Calculated properties

Compound  Space group  System  Method  Remark  Result
Au  Fm3̄m  vacancy-trapped boron, nearest neighbors of B: 5 Au  r2SCAN meta-GGA  -  Bader charge of B 0.54 e; Bader volume of B 6.9 Å³
hydroxylated hexagonal La₂O₃(0001) (10.0 OH/nm²)  -  B atom (in B2H6; bonded to 3 H, and to O of the surface) of reacted B2H6 (rearranged), adsorption density 0.83 nm⁻²  r2SCAN on r2SCAN+rVV10 geometries  one of several forms of this termination; the surface is metastable, as it has a lower form; other products may be lower; a little less sure, as it converged slowly  Bader charge of B (with the core hole, counting its charge) 0.68 e; adsorbate's gain of Bader electrons with the core hole (which overstates the charge transfer) 0.51
OH-terminated m-HfO₂(001) (7.6 bridging OH nm⁻²)  -  B atom (bonded to 3 F, and to O of the surface) of intact adsorbed BF3, adsorption density 0.95 nm⁻²  r2SCAN on r2SCAN+rVV10 geometries  -  Bader charge of B (ground state) 2.45 e; Bader charge of B (with the core hole, counting its charge) 2.28 e; adsorbate's gain of Bader electrons with the core hole (which overstates the charge transfer) 0.48
Co  P6₃/mmc  decohesion at a (0001) layer of interstitial boron atoms, 1 B per 4 primitive in-plane unit cells (planar density 4.78 × 10¹⁴ cm⁻²), electrically neutral cell, cleaved between layers initially 1.98 Å apart, B on the relaxed fracture surface  GGA-PBEsol  -  Bader charge of B -0.11 e; shortest B-Co distance 1.832 Å; height of B above the outermost host atom -1.53 Å; magnetic moment of B 0.11 μB
interstitially incorporated B in amorphous TaB₂  -  inserted into the largest voids, then relaxed, average over sites  r2SCAN meta-GGA  a learned potential made the glass  Bader charge of B (at rest) -0.52 e; Bader volume of B (at rest) 8.2 Å³; magnetic moment of B (at rest) 0 μB; distance from B to its nearest atom (at rest) 1.71 Å
W  Pm3̄n  vacancy-trapped boron, lowest-energy W site, B coordinated by 8 W  r2SCAN meta-GGA  -  Bader charge of B -0.81 e; Bader volume of B 11.1 Å³
IrO₂  P4₂/mnm  V_O–B complex, B adjacent to 3 O, with Ir of the host shifted off the regular lattice sites  r2SCAN meta-GGA  -  Bader charge of B 2.22 e; Bader volume of B 1.9 Å³
interstitially incorporated B in amorphous Cu₅₀Ta₅₀  -  inserted into the largest voids, then relaxed, average over sites  r2SCAN meta-GGA  a learned potential made the glass  Bader charge of B (at rest) -0.96 e; Bader volume of B (at rest) 10.1 Å³; magnetic moment of B (at rest) 0 μB; distance from B to its nearest atom (at rest) 2.04 Å
BN  F-43m  C on N's site next to C on N's site, charge 0  r2SCAN meta-GGA  -  Bader charge of B (one atom 1.2 Å from the defect's centre) 1.98 e; Bader charge of B (mean over 4 atoms 2.0 Å from the defect's centre) 2.12 e; Bader charge of N (mean over 2 atoms 2.2 Å from the defect's centre) -2.17 e; Bader charge of B (mean over 2 atoms 2.7 Å from the defect's centre) 2.08 e; Bader charge of N (mean over 3 atoms 2.9 Å from the defect's centre) -2.20 e; Bader charge of N (mean over 2 atoms 3.3 Å from the defect's centre) -2.18 e
Ti₂N  P4₂/mnm  B interstitial defect, other low-energy geometry: B_N with the ejected host N off-lattice, B–Ti coordination number 6, B offset 0.04 Å from the nearest ideal N site  r2SCAN meta-GGA  -  Bader charge of B -2.23 e; Bader volume of B 15.8 Å³
Ti₅Si₃  P6₃/mcm  B interstitial defect, energetically preferred site, B with 6 neighboring Ti  r2SCAN meta-GGA  -  Bader charge of B -1.78 e; Bader volume of B 14.5 Å³
interstitially incorporated B in amorphous Ti₄₂Si₈N₅₀  -  inserted into the largest voids, then relaxed, average over sites  r2SCAN meta-GGA  a learned potential made the glass  Bader charge of B (at the easiest hop's saddle) 0.61 e; Bader volume of B (at the easiest hop's saddle) 8.6 Å³; magnetic moment of B (at the easiest hop's saddle) 0 μB; distance from B to its nearest atom (at the easiest hop's saddle) 1.52 Å